Q: What does PBEsol give for germanium at the [1-10] tilt Σ11 (113) symmetric coincidence-site-lattice grain boundary in FCC Rh (0.84 nm² per solute atom) (remark: the same calculation in r2SCAN missed its lab check)?
A: The energy change on moving the solute from a substitutional site in bulk Rh to the most stable segregation site is -0.32 eV.

Task: estimate the r2SCAN result for Ni at the Rh(111)/TiN(111) coincidence interface with N-terminated TiN (on the most loosely packed Rh site, 1.00 nm²/solute, 16:13 matched surface cells, rotated 13.9°, TiN strained by -0.4%/-0.4%) (remark: not checked against measurements; an idealized interface, with no sites tried inside the TiN).
Answer: energy change on moving the solute from a substitutional site in bulk Rh to the segregation site -0.06 eV